Simulation summary

compound & system & method & remark & result \\
\hline
tetragonal (P42/nmc) ZrO2 with uncompensated vacancies on 3.12% of the O sites & clamped to the polar phase's (001) plane at 0% biaxial strain, in its own lowest orientation, Zr32O62 cell & DFT-r2SCAN & not checked against measurements & tr(ε∞)/3 5.50 \\
clean Si(001)-2×1, with one Ga atom in the nearest like top site that isn't bonded to the site & reaction SiH2Cl2(g) → SiHCl2* + H* (dissociative adsorption) at the two atoms of one dimer (bare Si and bare Si), 2.36 nm² cell & transition-state theory on HSE06-D3(BJ)//r²SCAN+rVV10 & r2SCAN+rVV10 missed its lab check on barriers & log₁₀ of the rate of crossing the barrier from the gas, per free site, in s⁻¹, at p = 1 Torr and T = 400 °C 3.6; log₁₀ of the rate of crossing the barrier from the gas, per free site, in s⁻¹, at p = 1 Torr and T = 600 °C 3.1; log₁₀ of the rate of crossing the barrier from the gas, per free site, in s⁻¹, at p = 1 Torr and T = 800 °C 2.8; log₁₀ of the rate of crossing the barrier from the gas, per free site, in s⁻¹, at p = 1 Torr and T = 1000 °C 2.7; log10 of the rate constant in s⁻¹ from the adsorbed state at 400 °C 9.0; log10 of the rate constant in s⁻¹ from the adsorbed state at 600 °C 9.6 \\
CO2* on Ni/Si-terminated NiSi(111) & - & rev-vdW-DF2 & - & change in zero-point energy upon adsorption 0 eV; net atoms-in-molecules (AIM) charge of the adsorbate -1.43 e; ΔΦ upon adsorption (1 adsorbate per 1.16 nm²) 0.63 eV; wavenumber of the stiffest harmonic adsorbate mode 1700 1/cm \\
pristine p(2×2)-reconstructed Ge(100) with buckled dimers & Cl atom (in Cl3Hf; bonded to Hf; Cl-Hf 2.30 Å) of the adsorbed product of the step HfCl4 → HfCl3* + Cl*, coverage 0.78 × 10¹⁴ cm⁻² & r²SCAN ΔSCF on r²SCAN+rVV10 geometries & not checked against measurements; the product may have lower forms & Cl 2p3/2 BE shift, initial-state part (reference: Cl bonded to Hf in gas-phase HfCl4) 0.13 eV \\